Computed values

DFT-r2SCAN run on InRhCoZr (space group F-43m, #216) finished: shear modulus = 72.6 GPa, Young's modulus = 189 GPa, Poisson ratio = 0.30, density = 9.33 g/cm³, hydrostatic bulk modulus = 160 GPa, universal anisotropy index = 0.31
DFT-r2SCAN run on Fe12Ti (space group I4/mmm, #139) finished: shear modulus = 68.6 GPa, Young's modulus = 179 GPa, Poisson ratio = 0.31, density = 7.28 g/cm³, hydrostatic bulk modulus = 155 GPa, universal anisotropy index = 0.06
r2SCAN+rVV10 run on C20H20I2N8 (space group P-1, #2) finished: shear modulus = 6.1 GPa, Young's modulus = 16.0 GPa, Poisson ratio = 0.31, density = 1.93 g/cm³, hydrostatic bulk modulus = 11.0 GPa, universal anisotropy index = 18
DFT-r2SCAN run on Mg3CaGeN4 (space group Cm, #8) finished: shear modulus = 69.3 GPa, Young's modulus = 174 GPa, Poisson ratio = 0.26, density = 3.49 g/cm³, hydrostatic bulk modulus = 119 GPa, universal anisotropy index = 0.42